Calculated properties

Within r²SCAN, Al3 Mn4 Ti1 in No. 123 is found to have a log moment slope with log volume of 1.09 and a hydrostatic bulk modulus of 90.5 GPa.
Within r²SCAN, La9YIn2 in P4/mmm is found to have a log moment slope with log volume of 4.00 and a hydrostatic bulk modulus of 31.7 GPa.
C1 In2 Sc6 in No. 225 was studied in r²SCAN, where its log moment slope with log volume equals 1.44 and its hydrostatic bulk modulus equals 76.2 GPa.
Within r²SCAN, antiperovskite manganese copper nitride in No. 221 is found to have a log moment slope with log volume of 0.58 and a hydrostatic bulk modulus of 136 GPa.
Al6 Fe6 Ti1 in No. 71 was studied in r²SCAN, where its log moment slope with log volume equals 1.35 and its hydrostatic bulk modulus equals 135 GPa.
ZrCoC in P-62m was studied in r²SCAN, where its log moment slope with log volume equals 1.28 and its hydrostatic bulk modulus equals 235 GPa.
Within r²SCAN, Cr1 Ni3 Te4 in No. 215 is found to have a log moment slope with log volume of 1.24 and a hydrostatic bulk modulus of 43.8 GPa.
Y3ZrZn4 in P4/mmm was studied in r²SCAN, where its log moment slope with log volume equals 2.01 and its hydrostatic bulk modulus equals 73.5 GPa.